DFT results

- Fe2Al3 (I4/mmm): r2SCAN calculated density 5.15 g/cc, energy relative to competing phases 56 meV atom⁻¹, E_coh per atom 4.22 eV per atom, density of states at the Fermi level 0.54 per eV per atom
- cubic CaFe3Ti4O12 (Im-3, no. 204): r²SCAN+U (remark: the magnetic order is undecided) net magnetization 0.60 μB per atom
- monoclinic Tl8S3I2 (C2/m, no. 12), (20-1) surface plane: r²SCAN+rVV10 specific surface energy 0.25 J/m2
- orthorhombic indium titanate (Pnma, no. 62): r2SCAN theoretical band-gap energy 2.75 eV
- WTc2Si (Fm-3m): r²SCAN+DMFT at 600 K with a fixed double counting percentage of magnetic-ion-derived states at the poorer edge of the DMFT gap E_g, reported as 0 if E_g is zero or set by a wide band 0.00 %
- pyrophanite (manganese(II) titanate), u: 10.0, double counting: following, bands: pbesol, kelvin: 600: PBEsol+DMFT at 600 K with U = 10 eV, paramagnetic DMFT bandgap E_g in the PM phase 4.16 eV, largest screened local moment along one axis from paramagnetic DMFT 4.86 μ_B, largest single-axis instantaneous local moment from dynamical mean-field theory 4.88 μ_B
- cubic LiCaNiH6 (F-43m, no. 216): r2SCAN heat of formation -0.38 eV per atom
- Zr3GeO8 (I-42m): r2SCAN calculated density 5.97 g/cc, energy relative to competing phases 2 meV atom⁻¹, E_coh per atom 6.91 eV per atom
- tetragonal Co8Ni (I4/mmm, no. 139): r²SCAN+rVV10 maximum local magnetic moment 1.97 μ_B, saturation magnetic polarisation J_s 1.88 T, Fermi-level spin polarization magnitude 63 %, energy advantage of parallel spin alignment over the best alternative arrangement 202 meV per magnetic atom
- Cs4InI5 (P4), (130) surface: r²SCAN+rVV10 specific surface energy 0.21 J/m2
- monoclinic MnFeB (C2/m, no. 12): r²SCAN+DMFT at 600 K with a fixed double counting, paramagnetic DMFT bandgap E_g in the PM phase 0.0 eV, largest single-axis instantaneous local moment from dynamical mean-field theory 2.15 μ_B, largest screened local moment along one axis from paramagnetic DMFT 0.87 μ_B
- triclinic CaSi7P10 (P1, no. 1): AFQMC on cohesion (against r²SCAN) ΔE_coh (AFQMC − DFT) 0.11 eV per atom